{"compound": "NbZrC2", "space_group": "Pmmn", "method": "DFT-r2SCAN", "density of states within about 0.2 eV of the Fermi energy [states/eV per atom]": 0.303}
{"compound": "HgCu3NiCo3", "space_group": "P-6m2", "system": "on the lattice of Co3NiCu3Zn", "method": "DFT-PBE", "density of states within about 0.2 eV of the Fermi energy [states/eV per atom]": 0.839, "spin polarization near the Fermi level [%]": -58.65, "highest spin moment of any atom [μB]": 1.475}
{"compound": "ZrPtGe2", "space_group": "Pmn21", "method": "SCAN", "density of states within about 0.2 eV of the Fermi energy [states/eV per atom]": 0.389}
{"compound": "PbMgSe2", "space_group": "P-6m2", "method": "DFT-r2SCAN", "remark": "doubtful", "density of states within about 0.2 eV of the Fermi energy [states/eV per atom]": 0.109}
{"compound": "InCu5", "space_group": "P-6m2", "method": "DFT-PBEsol", "density of states within about 0.2 eV of the Fermi energy [states/eV per atom]": 0.273, "isotropically averaged Drude plasma energy [eV]": 7.106, "ħω_p,ab [eV]": 6.977, "c-axis Drude plasma frequency [eV]": 7.358, "product of resistivity and electron mean free path, averaged over directions [10⁻¹⁶ Ω m²]": 9.950, "ρ0λ within the basal plane [10⁻¹⁶ Ω m²]": 9.861}
{"compound": "CuS (copper(II) sulphide)", "space_group": "P42/mmc", "system": "+1% uniaxial strain along [110], other dimensions held", "method": "DFT-PBE", "density of states within about 0.2 eV of the Fermi energy [states/eV per atom]": 0.402, "average Fermi velocity [10⁵ m/s]": 6.102, "ΔE vs. the undeformed cell [meV/atom]": 0.297, "applied uniaxial stress (σ > 0 for tension) [GPa]": 0.737}
{"compound": "Tl2MgN2", "space_group": "R-3m", "method": "DFT-PBEsol", "remark": "doubtful", "density of states within about 0.2 eV of the Fermi energy [states/eV per atom]": 0.033}
{"compound": "ZrFe2Si2", "space_group": "I4/mmm", "system": "-2.4% biaxial strain in the (001) plane", "method": "DFT-PBEsol", "density of states within about 0.2 eV of the Fermi energy [states/eV per atom]": 1.017, "ΔE vs. the undeformed cell [meV/atom]": 14.17, "average in-plane stress (tensile positive) [GPa]": -6.500}
{"compound": "omega-hafnium metal", "method": "DFT-PBE", "density of states within about 0.2 eV of the Fermi energy [states/eV per atom]": 0.816, "average Fermi velocity [10⁵ m/s]": 3.312}
{"compound": "W2HfTa2C5", "space_group": "C2/m", "method": "DFT (LDA)", "density of states within about 0.2 eV of the Fermi energy [states/eV per atom]": 0.324}
{"compound": "Ti2ZrN3", "space_group": "Immm", "method": "DFT (LDA)", "density of states within about 0.2 eV of the Fermi energy [states/eV per atom]": 0.422}
{"compound": "CoNiMo2", "space_group": "P3m1", "system": "on the lattice of Mo2RuCo", "method": "DFT-r2SCAN", "density of states within about 0.2 eV of the Fermi energy [states/eV per atom]": 0.971, "average Fermi velocity [10⁵ m/s]": 3.314, "spin polarization near the Fermi level [%]": -16.24, "highest spin moment of any atom [μB]": 1.702}
{"compound": "AgIr", "space_group": "Cmmm", "system": "on the lattice of CoAg", "method": "DFT-PBEsol", "density of states within about 0.2 eV of the Fermi energy [states/eV per atom]": 0.987, "average Fermi velocity [10⁵ m/s]": 4.173}
{"compound": "MnFePd6", "space_group": "P4/mmm", "system": "-0.75% biaxial strain in the (001) plane", "method": "DFT-PBEsol", "density of states within about 0.2 eV of the Fermi energy [states/eV per atom]": 0.705, "spin polarization near the Fermi level [%]": -18.08, "highest spin moment of any atom [μB]": 3.793, "ΔE vs. the undeformed cell [meV/atom]": 1.116, "average in-plane stress (tensile positive) [GPa]": -1.692}
{"compound": "BiInZnNi", "space_group": "P3m1", "system": "+1.5% biaxial strain in the (0001) plane", "method": "SCAN", "density of states within about 0.2 eV of the Fermi energy [states/eV per atom]": 0.378, "average Fermi velocity [10⁵ m/s]": 8.100}
{"compound": "Zr2PbO3", "space_group": "P-6m2", "system": "at 6 GPa", "method": "DFT-PBEsol", "density of states within about 0.2 eV of the Fermi energy [states/eV per atom]": 0.483}
{"compound": "Ru2AgNi", "space_group": "P4mm", "method": "DFT-PBE", "density of states within about 0.2 eV of the Fermi energy [states/eV per atom]": 1.154, "average Fermi velocity [10⁵ m/s]": 3.174, "isotropically averaged Drude plasma energy [eV]": 5.574, "ħω_p,ab [eV]": 6.149, "c-axis Drude plasma frequency [eV]": 4.195, "product of resistivity and electron mean free path, averaged over directions [10⁻¹⁶ Ω m²]": 6.783}
{"compound": "Mn2ZnS3", "space_group": "Immm", "system": "+1.5% uniaxial strain along [001]", "method": "DFT (LDA)", "remark": "not the ground state", "density of states within about 0.2 eV of the Fermi energy [states/eV per atom]": 0.563, "spin polarization near the Fermi level [%]": -22.42, "highest spin moment of any atom [μB]": 3.817}
{"compound": "CuGaO2 (copper(I) gallium oxide)", "space_group": "P4mm", "method": "PBE+D3(BJ)", "density of states within about 0.2 eV of the Fermi energy [states/eV per atom]": 0.366, "average Fermi velocity [10⁵ m/s]": 5.072}
{"compound": "Hf3P2S3", "space_group": "P-62m", "system": "+1.2% uniaxial strain along [11-20]", "method": "DFT-PBEsol", "density of states within about 0.2 eV of the Fermi energy [states/eV per atom]": 0.147, "ΔE vs. the undeformed cell [meV/atom]": 1.626, "applied uniaxial stress (σ > 0 for tension) [GPa]": 2.359}
{"compound": "FeS (iron monosulfide)", "system": "2D sheet, -1.5% uniaxial strain in its plane, at right angles to a shortest lattice vector", "method": "optB88-vdW", "density of states within about 0.2 eV of the Fermi energy [states/eV per atom]": 0.550, "ΔE vs. the undeformed cell [meV/atom]": 0.633, "uniaxial membrane stress (negative in compression) [N/m]": -0.493}
{"compound": "C3Si7", "space_group": "R3m", "method": "DFT-PBEsol", "density of states within about 0.2 eV of the Fermi energy [states/eV per atom]": 0.241}
{"compound": "VSi", "space_group": "Amm2", "system": "+1% uniaxial strain along [001]", "method": "DFT-r2SCAN", "density of states within about 0.2 eV of the Fermi energy [states/eV per atom]": 0.516, "average Fermi velocity [10⁵ m/s]": 4.707}
{"compound": "Nb2MoCN2", "space_group": "P3m1", "method": "SCAN", "density of states within about 0.2 eV of the Fermi energy [states/eV per atom]": 0.511}